According to DFT-r2SCAN, Ba11Os4O24 (I41/a) has a volume of 16.1 Å³ per atom.
According to DFT-HSE06, HfTeSe (P21/m) has a theoretical least direct gap of 0.57 eV, a theoretical band gap with spin-orbit coupling of 0.10 eV and a theoretical least direct gap with spin-orbit coupling of 0.37 eV.
At the DFT-r2SCAN level, TiCu3Zn4 (P4/mmm) (remark: metallic, and in good metals electrons carry most of the heat) shows an electronic thermal conductivity by Wiedemann Franz at 300 K (PBEsol) of 33 W/(m K), a bulk over shear modulus of 2.40, a longitudinal sound speed of 4.95 km/s, a transverse sound speed of 2.56 km/s, a mean sound speed of 2.87 km/s, a Debye temperature of 361 K and a minimum lattice thermal conductivity of 1.0 W/(m K).
According to DFT-r2SCAN, SmFe4Al8 (I4/mmm) has a field gradient Vzz (Fe) of -2.37 ×10²¹ V/m² and a field gradient's asymmetry (Fe) of 0.27.